Computed values

With DD-RSH-CAM, we obtain for an O_C center in B₄C (Cm, No. 8) (on the 2a site with 4 B neighbours at a mean 1.56 Å) (remark: this charge state isn't settled) an O–B nearest-neighbour bond length for charge +2 of 1.51 Å, an off-center displacement of O (charge state +2) of 0.24 Å, an O–B nearest-neighbour bond length for charge 0 of 1.42 Å, an off-center displacement of O (charge state 0) of 0.67 Å, an O–B nearest-neighbour bond length for charge -1 of 1.42 Å and an off-center displacement of O (charge state -1) of 0.68 Å.